Simulation summary

Crystal & Space group & Case & Method & Result \\
\hline
Mg3Cd & - & (0001) film, about 10 Å thick & optB86b-vdW & density of states within about 0.2 eV of the Fermi energy 0.465 states/eV per atom \\
Ba3AlAs3 & Cmce & neutral interstitial Li atom (Li_i), supercell size: 28 atoms, reference: pure elements & MACE-MPA-0 (machine-learned potential) & formation enthalpy 0.19 eV \\